Computed values

[PBE0-D3(BJ)//ωB97X-D3(BJ)] gas-phase dissociative electron attachment e⁻ + AlH2(NEt2) → AlH2 + NEt2⁻ (remark: not checked against measurements): thermochemical threshold energy at 0 K = 3.20 eV
[ωB97M-V//ωB97X-D3(BJ)] the gas-phase dissociative electron attachment e⁻ + IrF(NH2) → IrF + NH2⁻ (remark: not checked against measurements; includes a large, rough spin-orbit shift; a ground state's spin is unsure): thermochemical threshold energy at 0 K = 2.95 eV
[r²SCAN-D4//ωB97X-D3(BJ)] gas-phase ion-pair formation e⁻ + PtMe2 → PtMe⁻ + CH3⁺ + e⁻ (remark: not checked against measurements): thermochemical threshold energy at 0 K = 11.35 eV
[B2GP-PLYP-D3(BJ)//ωB97X-D3(BJ)] gas-phase dissociative electron attachment e⁻ + AsH2(SiMe3) → AsH2⁻ + SiMe3 (remark: not checked against measurements): thermochemical threshold energy at 0 K = 1.81 eV
[r²SCAN-D4//ωB97X-D3(BJ)] GaCl(OSiH3) + Cl⁻ channel of DEA to gaseous GaCl2(OSiH3) (remark: not checked against measurements): thermochemical threshold energy at 0 K = 0.55 eV
[B2GP-PLYP-D3(BJ)//ωB97X-D3(BJ)] the gas-phase dissociative ionization e⁻ + C4F10 → CF3CFCF2CF3 + F⁺ + 2 e⁻, parent molecule: decafluorobutane (remark: this method's mean absolute error is over its lab check's limit): thermochemical threshold energy at 0 K = 22.16 eV
[PBE0-D3(BJ)//ωB97X-D3(BJ)] gas-phase dissociative electron attachment e⁻ + HfEtCl → HfCl⁻ + C2H5 (remark: not checked against measurements; the spin-orbit correction may lower a closed shell slightly too much): thermochemical threshold energy at 0 K = 2.34 eV
[ωB97M-V//ωB97X-D3(BJ)] PH + Br⁻ channel of DEA to gaseous PHBr (remark: not checked against measurements): thermochemical threshold energy at 0 K = -0.50 eV
[ωB97M-V//ωB97X-D3(BJ)] the gas-phase dissociative ionization e⁻ + IrCl2Br → IrClBr⁺ + Cl + 2 e⁻ (remark: not checked against measurements; a ground state's spin is unsure): thermochemical threshold energy at 0 K = 12.32 eV
[r²SCAN-D4//ωB97X-D3(BJ)] the gas-phase dissociative electron attachment e⁻ + In(NMe2)3 → In(NMe2)2 + NMe2⁻ (remark: not checked against measurements): thermochemical threshold energy at 0 K = 1.49 eV
[PBE0-D3(BJ)//ωB97X-D3(BJ)] gas-phase dissociative ionization e⁻ + GaCl3(py) → GaCl2(py)⁺ + Cl + 2 e⁻, py: pyridine (remark: not checked against measurements): thermochemical threshold energy at 0 K = 10.48 eV
[r²SCAN-D4//ωB97X-D3(BJ)] process Mg(CF3)Cl(g) + e⁻ → Mg(CF3)(g) + Cl⁺(g) + 2e⁻ (remark: not checked against measurements): thermochemical threshold energy at 0 K = 17.70 eV
[CCSD(T)//ωB97X-D3(BJ)] formation of the MoCl(CO)2⁺/Cl⁻ ion pair in electron collisions with free MoCl2(CO)2 molecules (remark: not checked against measurements; a ground state's spin is unsure): thermochemical threshold energy at 0 K = 8.36 eV
[ωB97M-V//ωB97X-D3(BJ)] gas-phase dissociative ionization e⁻ + Mo(NtBu)Cl → Mo(NtBu) + Cl⁺ + 2 e⁻ (remark: not checked against measurements; a ground state's spin is unsure): thermochemical threshold energy at 0 K = 17.99 eV
[PBE0-D3(BJ)//ωB97X-D3(BJ)] gas-phase dissociative electron attachment e⁻ + NiCp(allyl) → Ni(allyl) + Cp⁻ (remark: not checked against measurements): thermochemical threshold energy at 0 K = 2.01 eV
[B2GP-PLYP-D3(BJ)//ωB97X-D3(BJ)] process AsHBr2(g) + e⁻ → AsHBr(g) + Br⁺(g) + 2e⁻ (remark: not checked against measurements): thermochemical threshold energy at 0 K = 14.23 eV
[ωB97M-V//ωB97X-D3(BJ)] the gas-phase dissociative electron attachment e⁻ + Ti(C5Me5)(OMe)2 → Ti(OMe)2 + C5Me5⁻ (remark: not checked against measurements): thermochemical threshold energy at 0 K = 2.63 eV
[PBE0-D3(BJ)//ωB97X-D3(BJ)] the gas-phase dissociative electron attachment e⁻ + BMe(OEt) → BMe + OEt⁻ (remark: not checked against measurements): thermochemical threshold energy at 0 K = 3.32 eV
[B2GP-PLYP-D3(BJ)//ωB97X-D3(BJ)] MgCl + F⁻ channel of DEA to gaseous MgFCl (remark: not checked against measurements): thermochemical threshold energy at 0 K = 2.56 eV
[ωB97M-V//ωB97X-D3(BJ)] gas-phase dissociative electron attachment e⁻ + Zr(OiPr) → Zr + OiPr⁻ (remark: not checked against measurements; an atom's spin-orbit lowering may be too small): thermochemical threshold energy at 0 K = 3.11 eV
[ωB97M-V//ωB97X-D3(BJ)] the gas-phase dissociative electron attachment e⁻ + HfBr(NMe2)2 → Hf(NMe2)2 + Br⁻ (remark: not checked against measurements): thermochemical threshold energy at 0 K = 1.16 eV
[B2GP-PLYP-D3(BJ)//ωB97X-D3(BJ)] gas-phase DEA channel SeH(CF3) + e⁻ → SeH⁻ + CF3 (remark: not checked against measurements): thermochemical threshold energy at 0 K = 0.56 eV
[B2GP-PLYP-D3(BJ)//ωB97X-D3(BJ)] gas-phase Fe(CO)3⁺ production via e⁻ + Fe(CO)3(N2) → Fe(CO)3⁺ + N2 + 2e⁻ (remark: not checked against measurements; spin-contaminated): thermochemical threshold energy at 0 K = 7.67 eV
[r²SCAN-D4//ωB97X-D3(BJ)] gas-phase dissociative electron attachment e⁻ + SiH2(NMe2)2 → SiH(NMe2)2 + H⁻ (remark: not checked against measurements): thermochemical threshold energy at 0 K = 3.01 eV